r²SCAN run on W2NiPt (space group Cmcm) finished: volumetric mass density = 18.02 g/cm³, ⟨dNN⟩ = 2.652 Å